1. VSi2 (P6222), (10-13) surface, outer planes as cut: V2/Si/Si2/V at depths of 0.0/0.3/0.6/0.9 Å: optB88-vdW//rev-vdW-DF2 (remark: not checked against measurements) workfunction 4.02 eV; vs measured: VSi2 (P6222): work function 3.2 eV (298 K)
2. pre-reactive complex in the gas-phase insertion reaction of MoOCl4 with SiCl2 to give MoO(SiCl3)Cl3, multiplicity = 1: ωB97X-D3(BJ) interatomic distance R(Mo-Cl) for the bond cleaved during the reaction 2.44 Å, Mayer bond order for the molybdenum–chlorine bond that undergoes cleavage in the reaction 0.73, Mo-Si bond distance (bond that forms during the reaction) 3.56 Å, Mayer bond order (MBO) of the Mo–Si bond created during the reaction 0.04, Si-Cl bond distance (bond that forms during the reaction) 2.44 Å, Mayer bond order (MBO) of the Si–Cl bond created during the reaction 0.50